Simulation summary

Ag₅SnP₂Se₈ [P1, triclinic], closely spaced dopants | LDA (remark: doubtful: it includes the strain energy of another functional's geometry) | binding energy Eb of the defect pair (negative for attraction): -0.215 eV
Sn₃Bi₁₂S₁₉Cl₂ [Cm, monoclinic], intermediate pair configuration | r²SCAN+rVV10 (remark: doubtful) | binding energy Eb of the defect pair (negative for attraction): 0.554 eV
In2Ga6AsSe7 [P1], far pair | rVV10 | binding energy Eb of the defect pair (negative for attraction): -0.067 eV
Ca4Y7PbO16 [C2/m], far pair | r²SCAN | binding energy Eb of the defect pair (negative for attraction): -0.730 eV